First-principles data

SrHI in P-6m2, no. 187 was studied in r2SCAN+rVV10, where its theoretical density equals 4.74 g/cc and its cohesive energy Ec equals 3.25 eV atom⁻¹. In experiments on SrHI (PbClF type, P4/nmm), the density is 4.43 g/cm³ (298 K).
Within a learned potential, Reuss's bound at 300 K, on a structure that the potential relaxed and DFT didn't, LaTc2BeSi2 in P4/mmm, no. 123 is found to have a MLFF Reuss bound on the bulk modulus at T = 300 K of 133.7 GPa.
Within DFT (r2SCAN), HgNb2O6 in C2/m, no. 12 is found to have a net magnetic moment μ of 0.00 μB per atom.
Ba2OTe in P4/nmm, no. 129 was studied in r2SCAN+rVV10, where its minimum eigenvalue of the hole effective-mass tensor equals 0.37 m_e, its maximum eigenvalue of the hole effective-mass tensor equals 5.59 m_e, its hole DOS mass equals 3.00 m_e, its vertical energy spacing from the valence band edge to the next band below equals 0.08 eV, its minimum splitting between the top two valence bands near the VBM equals 0.00 eV and its absolute VBM offset between spin channels equals 0.00 eV.
Within hybrid DFT (HSE06), AgScSe2 in P-3m1 is found to have a calculated smallest direct band-gap energy Eg,dir of 2.13 eV.
Within r2SCAN+rVV10, RbCuZnI6 in P2, no. 3 is found to have a net magnetic moment μ of 0.00 μB per atom.
LiCuZrS3 in Cmc2_1, no. 36 was studied in DFT (r2SCAN), where its theoretical density equals 3.78 g/cc, its energy above the convex hull of competing phases equals 7 meV atom⁻¹ and its cohesive energy Ec equals 4.71 eV atom⁻¹.
MgB8O6 in C2/m, no. 12 (temperature: 300) was studied in Boltzmann equation in PET-MAD, on a structure that the potential relaxed and DFT didn't, where its proportion of lattice thermal conductivity due to interband phonon tunnelling at 300 K (Boltzmann transport, machine-learned interatomic potential) equals 1 %, its four-phonon scattering fraction for heat-carrying phonons at 300 K (BTE, MLIP) equals 7 % and its cutoff MFP giving half of the total lattice thermal conductivity at 300 K by the BTE with a machine-learned force field equals 58.9 nm.
Within DFT (r2SCAN), Ra3Ir4Ge4 in I-43m, no. 217 is found to have a theoretical density of 11.40 g/cc, a cohesive energy Ec of 4.83 eV atom⁻¹ and a DOS at EF of 0.66 per eV per atom.
Within r2SCAN+rVV10, RuAsP in Pmn21 is found to have a formation energy per atom of -0.58 eV atom⁻¹.
Within DFT (r2SCAN), Zr2S3 in C2/m is found to have a solar absorptance αs (flat surface) of 54 % and a visible light transmittance of a film 200 nm thick of 0.0 %.
Within DFT (r2SCAN), farringtonite (Mg3(PO4)2) (remark: without LO-TO splitting) is found to have a highest Γ-point phonon frequency of 1146 1/cm.
TiWC2 in P6_3/mmc, no. 194 was studied in DFT (r2SCAN), where its formation energy per atom equals -0.38 eV atom⁻¹.
Within r2SCAN+rVV10, KP7 in P2_1/m, no. 11 is found to have a theoretical density of 2.00 g/cc, an energy above the convex hull of competing phases of 59 meV atom⁻¹ and a cohesive energy Ec of 3.39 eV atom⁻¹.
Within DFT (r2SCAN), Na2AgAs in Cmcm, no. 63 is found to have a high-frequency dielectric constant of 9.50, a lowest optical phonon frequency at Γ of 63 1/cm, a highest optical phonon frequency for q → 0 including the nonanalytic term of 255 1/cm and an average polar-mode frequency ⟨ω⟩ of 111 1/cm.
cubic perovskite CsCdF3 was studied in hybrid DFT (HSE06), where its calculated smallest direct band-gap energy Eg,dir equals 6.71 eV.